formula & symmetry & case & functional & remark & result \\
\hline
rhombohedral Au2In3Sb & #160 & Zn replacing In (Zn(In)) (site 1 of 3), substituted fraction x = 1/12 & GGA-PBE & doubtful & D(E) averaged from about 0.4 eV below to about 0.4 eV above E_F 0.321 states/eV per atom \\
monoclinic Zn2HfSnO6 & #8 & - & GGA-PBE & doubtful & orientationally averaged effective hole mass (harmonic average) 2.829 m₀ \\
BaSr & Pm-3m & - & GGA-PBE & - & D(E) averaged from about 0.4 eV below to about 0.4 eV above E_F 1.515 states/eV per atom; G_Hill 5.42 GPa; VRH Young's modulus 13.80 GPa; mixing enthalpy (reference states: Ba and Sr, both in space group Im-3m) 1.705 meV/atom; ν_H 0.273 \\
tetragonal Hf2ZrTiO8 & #82 & - & DFT-LDA & - & theoretical width of the largest electronic gap close to E_F 3.360 eV; theoretical gap between the highest occupied and lowest unoccupied levels 3.360 eV \\
tetragonal Sr2TiSnO6(100) slab & #87 & 11.3 Å thick film & GGA-PBEsol & - & theoretical lowest direct bandgap 2.637 eV \\
monoclinic ordered AlAs0.75Sb0.25 & #8 & - & PET-OMat-S (machine-learned potential) & - & formation enthalpy -0.4 eV/atom \\
Zr2GeSi3O12 & P2 & - & MACE-MPA-0+D3(BJ) (machine-learned potential) & - & volume 15 Å³/atom \\
monoclinic InAl3As2Sb2 & #6 & - & GGA-PBEsol & - & calculated density 4.498 g/cm³; mean nearest-neighbour (NN) spacing 2.535 Å; unit-cell edge length a 6.965 Å; b-axis length 4.256 Å; unit-cell edge length c 7.338 Å; ∠(a, c) of the conventional cell 90.16 deg \\
WSeTe & P-3m1 & sheet, 1 layer & GLLB-SC & - & theoretical E_gap 1.9 eV \\
orthorhombic TiTaW2 & #35 & - & EAM (force field) & - & volume 17 Å³/atom \\
monoclinic ordered InTe0.5Se0.5 & #8 & 2D sheet, 1L nanosheet & rev-vdW-DF2 & - & ionisation energy 5.9 eV \\
Li5NCl2 & R-3m & O substituting for N, 1 in 4 & GGA-PBEsol & doubtful & cell spin magnetic moment 0.334 μ_B; max. atomic spin moment m_s 0.005 μ_B \\